DFT results

AM05 run on Ta14SiGe [Cmmm] (remark: doubtful: it includes the strain energy of another functional's geometry) finished: E_mix (ref. Ta7Ge and Ta7Si, both I4/mmm) = 0.257 meV/atom
r2SCAN+rVV10+SOC run on CrSeI [Pmmn], sheet, 1 layer finished: highest spin magnetic moment among all atomic sites = 3.150 μ_B, magnitude of the largest atomic orbital magnetic moment = 0.020 μ_B
HSE06 run on Ir4Sb3AsS4 [R3, no. 146] finished: ρ = 10.40 g/cc, mean nearest-neighbour distance = 2.422 Å, a-axis length = 8.412 Å, c = 10.45 Å, mean bond length at the Sb site for 4-fold coordination = 2.541 Å, mean bond length at the As site for 4-fold coordination = 2.459 Å
BEEF-vdW run on Ti2Co2Pd [P4/mbm], (100) surface, 6.7 Å film finished: computed Eg = 0.00 eV
SG4 run on HfNiSi2 [P4/nmm] finished: near-Fermi-level density of states (DOS, window half-width ≈ 0.4 eV) = 0.594 states/eV per atom
r2SCAN run on Na2TlNbO4 [I-42m, no. 121], neutral Ne interstitial defect, 32-atom cell finished: largest atomic shift in the host crystal = 0.268 Å
r2SCAN run on SrMg2Pt [R3m, no. 160] finished: formation energy from the elements = -0.54 eV atom⁻¹
MS0 run on KAuBr3, film with its surfaces parallel to the (100) planes, about 11 Å thick (on the ordered crystal's own axes), with I for the outermost Br finished: EA = 4.76 eV
BLYP+D3 run on Zn2GeTe4 [C2, no. 5] finished: computed Eg = 0.31 eV
r2SCAN+D3(BJ) run on Mo3S3Se2Te [P1], neutral Mo vacancy (next to 2 S, 2 Se and 2 Te), 36-atom cell finished: average nearest-neighbor outward relaxation at the defect site = -0.040 Å, largest atomic shift in the host crystal = 0.174 Å
r2SCAN run on MnPt8 [I4/mmm, no. 139] (remark: doubtful: it includes the strain energy of another functional's geometry) finished: formation energy from the elements = -0.24 eV atom⁻¹
MS-B86bl run on Pd3Se2 [R32, no. 155], neutral Se self-interstitial, 45-atom cell, Pd-rich (remark: doubtful: it includes the strain energy of another functional's geometry) finished: E_form = 2.53 eV